C8H8ClNO in #9 was studied in r2SCAN+rVV10, where its electron DOS effective mass equals 5.3 m0, its CB effective density of states at room temperature equals 3.1e+20 per cm³, its CB1–CB2 separation equals 0.00 eV, its effective hole mass equals 5.3 m0, its m*_DOS,h equals 6.7 m0 and its effective density of states at the valence band edge at room temperature equals 4.3e+20 per cm³.

RuIr4Ga5 in P4/mmm was studied in r2SCAN meta-GGA, where its volume-normalised absorption cross-section of a small spherical particle in water over 400–700 nm equals 15 μm²/μm³ and its volume-normalised absorption cross-section of a small spherical particle in water over 700–1350 nm equals 7.0 μm²/μm³.

K2NiCrSe4 in #70 was studied in r2SCAN+rVV10, where its g(EF) equals 0.39 per eV per atom.

Within r2SCAN+rVV10, InCrTe2 in P-3m1 is found to have a Cr-projected spin moment magnitude from a calculation with spin-orbit coupling of 3.40 μB.